When a neutral Se interstitial in MgZn7S4Se4 (space group P1) (32-atom cell, from the pure elements) is calculated with r2SCAN, the E_form is 2.1 eV.
When the (001) surface of Ta6W5Al (space group Immm) (20.5 Å film) is calculated with r2SCAN, the calculated band gap Eg is 0.0 eV.